Computed values

A (101) slab of tetragonal copper selenophosphate (I-42m) (half a layer of Cu termination above Se and Cu, from the bulk band edges) was studied in HSE06 hybrid DFT, where its conduction band minimum below the vacuum level equals 4.12 eV.
Within HSE06 hybrid DFT, a (101) slab of monoclinic Cd3O2S (Cc) (Cd termination above CdO2S, from the bulk band edges) is found to have a conduction band minimum below the vacuum level of 5.40 eV.
Within r2SCAN meta-GGA, a (100) slab of cubic FeSi64 (P-43m) (8 Si termination above FeSi8, from the bulk band edges) is found to have a conduction band minimum below the vacuum level of 4.38 eV.
Within r2SCAN+rVV10, a (001) slab of monoclinic C2H4O6P2Sn2 (P21/c) (Sn termination above O, HO, H, P, C, O and Sn, from the bulk band edges) is found to have a conduction band minimum below the vacuum level of 0.80 eV.
A (110) slab of orthorhombic Nb3AgO8 (Ibam) (3 O termination above Ag2Nb2, from the bulk band edges) was studied in HSE06 hybrid DFT, where its conduction band minimum below the vacuum level equals 3.81 eV.
Within HSE06 hybrid DFT, the (100) surface of PtSe (P42/mmc) (ending in half a plane of PtSe2 over Pt, from the bulk band edges) is found to have a conduction band minimum below the vacuum level of 5.29 eV.
Within HSE06 hybrid DFT, the (001) surface of Cu2Al2SeS3 (C2) (ending in S over Al, from the bulk band edges) is found to have a conduction band minimum below the vacuum level of 3.55 eV.
Within HSE06 hybrid DFT, a (011) slab of triclinic CaH6S4O16 (P-1) (O (out of SO3) termination above H, SO2 (out of SO3) and O, from the bulk band edges) is found to have a conduction band minimum below the vacuum level of 1.99 eV.